Computed values

## Zr substituting for Rh at the Σ3 (112)[1-10] symmetric tilt grain boundary in RhAl with the CsCl structure, substituting on the most open Rh site, one solute atom per 0.87 nm²
DFT-r2SCAN results
remark: not checked against measurements
E_seg vs. substitutional solute in bulk RhAl (E_seg < 0: segregation favored): -1.39 eV